Simulation summary

Compound; Symmetry; System; Theory; Remark; Surface formation energy [J m⁻²]; experiment
trigonal In3Ag2; P-3m1, trigonal; (0001) surface plane, t_film = 11.7 Å; DFT (LDA); doubtful: it includes the strain energy of another functional's geometry; 0.70; -
bcc Mo; -; (001) surface plane, t_film = 6.3 Å; PW91; doubtful: it includes the strain energy of another functional's geometry; 3.17; Mo (bcc, Im-3m): mean surface energy 2.2 J/m²